compound	symmetry	system	method	remark	result
aqueous cleavage of the Si-N bond of Si(NH2)2(OH)-NHSiH3 (a cluster model of silicon nitride) by acetic acid	-	plus 3 explicit H2O, etchant conc. 1 M, proceeding associatively	PBE0-D3(BJ)/SMD//B3LYP-D4	this method missed its lab check; probably overstates the barrier, as another protonated group would leave first; ωB97M-V's Si-N barriers are far below those from measured etch rates	Gibbs energy of activation at 25 °C taken as the largest increase from the reactants or any preceding minimum 62.2 kJ/mol; log₁₀(k$_{TST}$/s⁻¹) per bond (25 °C, [etchant] = 1 M) 1.9
amorphous hydrogenated silicon carbide (a-SiC:H) containing 42 at.% hydrogen (Si$_{40}$C$_{44}$H$_{60}$ model)	-	reaction Si-H + HCl → Si-Cl + H2 of one molecule with one Si-H bond, at one 1.49 Å Si–H bond selected for a low transition-state energy, attacked Si coordinated by 1 H and 3 C, leaving H by 1 Si	transition-state theory on r²SCAN+rVV10	not checked against measurements; the glass is a bond-switching model; no tunnelling or back reaction	log10 of the frequency factor in s⁻¹ at 25 °C, zero-point term included 13.4; log10 of the reaction rate constant k in s⁻¹ at 400 °C, starting from the molecular precursor state beside the bond 6.6; log10 per-bond rate (s⁻¹, equilibrated with 1 bar of gas, 400 °C) 0.5; log10 of the frequency factor in s⁻¹ at 400 °C, zero-point term included 13.2; log10 of the reaction rate constant k in s⁻¹ at 900 °C, starting from the molecular precursor state beside the bond 9.4; log10 per-bond rate (s⁻¹, equilibrated with 1 bar of gas, 900 °C) 3.0
a regular In-O bond near the interface of amorphous SiO2 on amorphous InGaZnO4 (model 2)	-	0.2 Å into the amorphous SiO2 from interface 2, total charge 0, reaction: In-O + H2O → In-OH + H-O	HSE06 + transition-state theory with a kT/h prefactor	one path at one site in one model; the bonds that change differ from those named; not checked against measurements	log10(k$_{reverse}$ [s⁻¹]) at 125 °C, incl. ZPE 6.9; log10(k$_{reverse}$ [s⁻¹]) at 400 °C, incl. ZPE 9.6
Ge-substituted Pca2₁ ZrO$_2$, 6.25% of cation sites	-	(001)-oriented film at -2% epitaxial strain, biaxial, one Zr$_{30}$Ge$_2$O$_{64}$ special quasirandom structure, uniform switching through the t-phase	DFT-r2SCAN	the same calculation in r2SCAN+rVV10 missed its lab check; real films switch at far lower fields	intrinsic switching field from the maximum slope of the energy path, forward 10.8 MV/cm; E$_c$ (intrinsic, max. path slope, backward) 8.2 MV/cm
Si-substituted Pca2₁ Hf$_{0.5}$Zr$_{0.5}$O$_2$, 9.38% of cation sites	-	unstressed, disorder represented by a single Zr$_{15}$Hf$_{14}$Si$_3$O$_{64}$ quasirandom cell	r²SCAN+rVV10	-	Bader charge of Si (average) 3.30 e; Bader charge of Hf (average) 2.73 e; Bader charge of Zr (average) 2.69 e; Bader charge of O (average) -1.38 e
amorphous In-Ga-Zn oxide (In:Ga:Zn = 5:1:6)	-	In atom (bonded to 4 O; 3.27 Å from the defect) at interstitial H (charge +1; as a hydroxyl; nearest metals Zn at 2.4 Å, Zn at 2.6 Å, In at 2.7 Å, In at 2.9 Å and Zn at 3.0 Å)	LAK on r²SCAN geometries	such values missed their lab check, which had only other elements; a learned potential made the glass	¹¹⁵In quadrupolar coupling constant C_Q -166 MHz
GeH$_4$ on mono-F-terminated Si(100)-(2×1), both dimer atoms carrying one F each	-	intact molecule, surface coverage 0.85 nm^-2	rev-vdW-DF2//r²SCAN+rVV10	not checked against measurements	adsorbate binding energy E$_b$ (more negative = stronger binding) -0.20 eV
isolated neutral Al–Ta atom pair	-	lowest electronic state found, unrestricted calculation	scalar-relativistic MP2	unlike r2SCAN's	twice the total spin projection (2S_z) at 1.6 Å 0.00; twice the total spin projection (2S_z) at 1.8 Å 0.00
gaseous FeI2(CO)	-	name: carbonyldiiodoiron	binary-encounter-Bethe (BEB) theory on Hartree-Fock orbitals with an ωB97M-V threshold	not checked against measurements; its ionization threshold is unsure; Hartree-Fock's electronic state may differ from DFT's	maximum total electron-impact ionization cross section 15.7 Å²; peak position of the electron-impact ionization cross section 60 eV
the reaction SiH3* → SiH2* + H* on Si-terminated C54-TiSi2(111)	-	-	optB88-vdW//rev-vdW-DF2	the same calculation in rev-vdW-DF2 missed its lab check	activation energy (E$_a$) relative to the adsorbed reactant state 0.23 eV
L12 Al$_3$Sc Σ5 (310)[001] symmetric tilt boundary with Ti replacing Al	-	areal solute density 0.95 atoms/nm²	r²SCAN + Landauer transport	this method missed its lab check on pure metals' clean boundaries; what a magnetic solute adds depends strongly on the functional; the functionals differ on the solute's moment; may not be converged	RA of the spin-up channel alone 3.79 fΩ m²; spin-down resistance-area product 3.77 fΩ m²
amorphous Al2O3 with 7.2 OH per nm², carrying the product of Mo(cht)(CO)3 → Mo(cht)(CO)2* + CO	-	H2 adsorbed, 1.11 nm² cell, gas at 10 Pa	transition-state theory on optB88-vdW//r²SCAN+rVV10	not checked against measurements; one patch of a glass that a learned potential made; the slab has a lower form	log10 θ$_{eq}$ of the intact molecule at 250 °C, neglecting reactions -7.4
Ti(C$_6$H$_6$)_ads → Ti_ads + C$_6$H$_6$_ads step on the Al-terminated Al$_3$Ti(110) surface	-	-	harmonic transition-state theory on optB88-vdW//rev-vdW-DF2	the same calculation in rev-vdW-DF2 missed its lab check on barriers; the saddle has no imaginary mode on a rigid slab	log10 of the forward rate coefficient in s⁻¹ at 200 °C -9.4; log10 of the forward rate coefficient in s⁻¹ at 300 °C -5.4; log10 of the forward rate coefficient in s⁻¹ at 400 °C -2.5; log10 of the backward rate constant in site⁻¹ s⁻¹ at 300 °C and unit coverages 8.6
amorphous SiCN:H dielectric whose H atomic fraction is 39% (represented by Si$_{36}$N$_{22}$C$_{28}$H$_{54}$)	-	reaction Si-CH3 + HCl → Si-Cl + CH4 of one molecule with one Si-CH3 bond, at one representative 1.87 Å Si–C bond, attacked Si coordinated by 1 H and 3 C, leaving C by 3 H and 1 Si at 105°, 113° and 114° to that bond	r²SCAN+rVV10	not checked against measurements; the glass is a bond-switching model	ΔE(free molecule + empty glass → pre-reaction complex) -0.61 eV
HfZrO$_4$	Pc	substitutional Ti on the Hf site (Ti$_{\mathrm{Hf}}$), polar orthorhombic phase, Hf and Zr in alternate (001) planes, charge +2, spin 1, about C1 symmetry, nucleus: O with 1 Ti at 1.90 Å, 1 Zr at 2.25 Å and 1 Hf at 2.53 Å, 2.75 Å from the atom with the most spin	DFT-HSE06	a lower, rearranged state exists	isotropic ¹⁷O HFCC -25.3 MHz; b(¹⁷O) in A∥ = a + 2b -37.5 MHz; ¹⁷O NQCC -7.08 MHz; quadrupole asymmetry parameter 0.46; net unpaired spin inside the atomic Voronoi polyhedron 0.477 electrons; PAW-sphere s spin population of the atom 0.010 electrons
freestanding ZrO$_2$ membrane with (-101) faces and 8 cation layers, derived from the monoclinic P21/c polymorph	-	each surface carrying 3 added HCl per 35 Å²	r²SCAN+rVV10	not checked against measurements	mean Cl–cation distance for Cl atoms bonded to 1 cation at the surface 2.52 Å; mean Bader charge on surface chlorine atoms coordinated to 1 cation -0.65 e; ⟨d$_M$–Cl⟩ for surface μ_2-Cl 2.58 Å; average Bader charge on surface Cl atoms bonded to 2 cations -0.67 e; ⟨d$_M$–O⟩ for surface μ_3-O 2.08 Å; average Bader charge on surface O atoms bonded to 3 cations -1.29 e
reaction CrOF$_2$(g) + e⁻ → CrF$_2$⁻(g) + O(g)	-	-	PBE0-D3(BJ)//ωB97X-D3(BJ)	not checked against measurements	thermochemical onset at 0 K 2.97 eV
CuAu-ordered GaAlAs2	P-4m2	Cd on Ga's site, an ordered alloy	DD-RSH-CAM	may be too deep; this method missed its lab check	acceptor ionization energy (0/-) 0.37 eV; (0/-) defect level below the bottom of the conduction band 1.66 eV
hexagonal La2O3	P-3m1	Si on La's site next to a vacancy of O, in its lowest form at each charge	DD-r²SCAN	not checked against measurements	relaxation volume at charge +1, Fermi level at the top of the valence band -1.1 Å^3; relaxation volume of the defect with charge +1, electron chemical potential at the CBM -0.7 Å^3; linear strain dependence of the formation energy under in-plane biaxial tension on (001), defect charge +1, Fermi level pinned at the valence band edge 256 meV/%; dE_f/dε for uniaxial stress ∥ [100] (ε > 0 in tension, q = +1, E$_F$ = E$_{VBM}$, min. over orientations) 43 meV/%; upper limit over orientations of the formation energy vs. tensile strain slope, uniaxial stress along [100], charge +1, Fermi energy at the valence band edge 61 meV/%
reaction SiCl2N(C(CH3)(NCH3))(CH3)* → SiClN(C(CH3)(NCH3))(CH3)* + Cl* on Sc/Si-terminated ScSi(010) (axes c < a < b)	-	-	harmonic transition-state theory on optB88-vdW//rev-vdW-DF2	the same calculation in rev-vdW-DF2 missed its lab check on barriers; the program warned about an electronic state	log10 of the backward rate constant in site⁻¹ s⁻¹ at 300 °C and unit coverages 1.2
Co_Ru substitution at the Σ3 (112)[1-10] STGB in CsCl-type RuAl	-	areal solute density 1.15 atoms/nm²	RPBE	not checked against measurements	E$_{seg}$ at the most stable site vs. the same site type in bulk RuAl (negative if bound) -0.01 eV
bare Mo(110)	-	reaction nPrCOOH → C4H7O* + O* + H* (in which further bonds part too; nPrCOOH = butanoic acid), 1.12 nm² cell	rev-vdW-DF2//r²SCAN+rVV10	not checked against measurements; other bonds change too	reaction energy from the separated reactants to the adsorbed products -4.22 eV
TiN(100) (clean surface)	-	1,2-ethanedithiol adsorbed, 1.16 nm² surface unit cell, gas-phase pressure of 10 Pa	transition-state theory on r²SCAN+rVV10	not checked against measurements; its electronic state is in doubt	log10 θ$_{eq}$ of the intact molecule at 250 °C, neglecting reactions -2.2
o-HfO$_2$	Pca2$_1$	substitutional N on the O site (N$_{\mathrm{O}}$), charge +2, spin 1/2, on the O site with 3 Hf at a mean 2.10 Å, about C1 symmetry, nucleus: Hf with 6 O at 1.99 to 2.28 Å and 1 N at 2.10 Å, 2.1 Å from the atom with the most spin	DD-PBE0 on HSE06 geometries	the electron may be partly the host's own; the isotropic part lacks core polarization	isotropic component of the ¹⁷⁷Hf hyperfine tensor -15.1 MHz; axial part (A∥ − A$_{iso}$)/2 of the ¹⁷⁷Hf hyperfine tensor 2.11 MHz
bixbyite-structure In$_2$O$_3$(111) fluorinated to 3.4 F per nm²	-	reaction In(hfac)2* + F* → In vacancy + InF(hfac)2(g) at a top In atom (originally bonded to 3 O and 3 F), cell area 1.78 nm²	rev-vdW-DF2//r²SCAN+rVV10	not checked against measurements; a state may be metastable	etch product desorption energy 3.68 eV
gas-phase reaction Hf(CH3O)(MeCp)2(CH3) + cyclo[CH2SiH2CH2SiH2] → Hf(CH2SiH2CH2SiH2CH3)(CH3O)(MeCp)2	-	second reactant: a molecular model of a carbosilane ring of two Si; surface modeled: a low-k organosilicate	ωB97M-V//ωB97X-D3(BJ)	another of the model's groups binds in the highest saddle, which may lie too low	Eckart tunnelling correction κ for the highest-energy TS at 100 °C 1; Eckart tunnelling correction κ for the highest-energy TS at 200 °C 1; Eckart tunnelling correction κ for the highest-energy TS at 300 °C 1; Eckart tunnelling correction κ for the highest-energy TS at 400 °C 1
gaseous Al(iBu)3⁻	-	doublet, anion of: triisobutylaluminium (TIBA)	ωB97X-D3(BJ)	the ion is at best metastable	Al–C interatomic distance (central atom to ligand) 2.033 Å; smallest carbon–aluminum–carbon angle 106 °; largest C–Al–C bond angle 112 °
amorphous In-Ga-Zn oxide (In:Ga:Zn = 2:3:1)	-	O atom (neighbours Ga at 1.85 Å (which has 5 O), Zn at 2.11 Å (4 O), In at 2.14 Å (4 O), Zn at 2.16 Å (4 O); 3.32 Å from the defect) at an O vacancy (charge +1; the missing O was bonded to 1 In, 1 Ga and 1 Zn; nearest metals In at 1.9 Å, Zn at 2.3 Å, Ga at 2.6 Å, In at 3.0 Å and In at 3.2 Å)	HSE06 on r²SCAN geometries	a learned potential made the glass; this form is never the stable one in HSE06	integrated s spin density within the atom's PAW sphere 0.004 electrons; spin-up minus spin-down p occupancy of the atom's PAW sphere 0.045 electrons
amorphous In-Ga-O with In:Ga = 1:2	-	O atom (bonded to 2 In and 1 Ga; 2.88 Å from the defect) at an O vacancy (charge +2; the missing O was bonded to 2 In and 2 Ga; nearest metals In at 2.1 Å, Ga at 2.4 Å, Ga at 2.5 Å, In at 2.5 Å and Ga at 3.6 Å)	HSE06 on r²SCAN geometries	such values missed their lab check; a learned potential made the glass	C_Q (e²qQ/h) of ¹⁷O 5.53 MHz
H-covered AlN(000-1) surface	-	reaction Ga(C2H5)3(g) + H* → Ga(C2H5)2* + C2H6(g) (exchange with a surface group; the molecule's C atom bonds to the surface group's H atom, and the rest of the molecule stays on the surface) at a surface N atom, H adatoms at 0.75 per surface atom, 1.00 nm² cell	transition-state theory on HSE06-D3(BJ)//r²SCAN+rVV10	not checked against measurements	log10(k/s⁻¹) from the adsorbed state at 1100 °C 8.8; log10(k/s⁻¹) from the adsorbed state at 1350 °C 9.5; log10(k/s⁻¹) from the adsorbed state at 1600 °C 10.0
ZnF2 adsorbed on Ir(111)	-	-	rev-vdW-DF2	-	change in zero-point energy upon adsorption 0 eV; adsorbate net charge from Bader charge analysis -0.30 e; ΔΦ$_{ads}$ at an area of 1.03 nm² per adsorbate 1.12 eV; highest-frequency harmonic mode of the adsorbate 618 cm^-1
VSi$_2$	P6$_2$22	substrate-free layer, 0.74 nm thick, parallel to the (10-10) plane, 11 atomic layers, symmetric Si termination, as-cut d$_{12}$ = 0.64 Å to the subsurface Si layer	RPBE on rescaled r²SCAN geometries	not checked against measurements	E − E$_{bulk}$ per atom (0 K, μ of excess atoms set to that of diamond-cubic Si) 0.384 eV atom⁻¹; nominal-area surface energy γ (0 K, excess atoms at the chemical potential of bulk Si in the diamond structure) 1.78 J m⁻²